DFT results

PBEsol gives the (101̄0) facet of alpha-Li₃N (18.8 Å thin film) (remark: doubtful: the cell may not be fully relaxed) an electron affinity of 1.9 eV.